{"compound": "O vacancy near the amorphous SiO2/amorphous InGaZnO4 interface", "system": "5.9 Å into the amorphous SiO2 from interface 2, total charge 0, reaction: Si-Si + HF → Si-F + H-Si", "method": "HISS", "remark": "one path at one site in one model; not checked against measurements", "energy at the top of the minimum-energy path relative to the unreacted neutral site and isolated HF [eV]": 1.62, "final-state energy on the reaction path, measured from the unreacted neutral site and isolated HF [eV]": -0.62}
{"compound": "a regular Hf-O bond near the interface of amorphous HfO2 on amorphous InGaZn4O7", "system": "1.7 Å into the amorphous HfO2 from interface 2, total charge 0, reaction: among the atoms of Hf-O + HF, a step that breaks In-F, Zn-F, Hf-O, Hf-O and O-H and forms Zn-O, O-H, Hf-F and Hf-F", "method": "r²SCAN", "remark": "one path at one site in one model; a more direct path may be much lower; may include a change elsewhere in the stack; not checked against measurements", "energy at the top of the minimum-energy path relative to the unreacted neutral site and isolated HF [eV]": 1.32}